First-principles data

Interstitial Fe in β-Si<sub>3</sub>N<sub>4</sub> (P6<sub>3</sub>/m) (charge 0, spin 1, about S6 symmetry, nucleus: N with 3 Si at 1.73 Å, 4.44 Å from the atom with the most spin, mean of 6 alike) was studied in DFT-HSE06, where its isotropic ¹⁴N hyperfine coupling a equals -0.54 MHz, its axial ¹⁴N hyperfine coupling b (A∥ = a + 2b) equals 0.06 MHz, its quadrupole coupling eQVzz/h of ¹⁴N equals -2.39 MHz, its field-gradient asymmetry η equals 0.03 and its net spin on the atom (in its Voronoi cell) equals -0.001 electrons.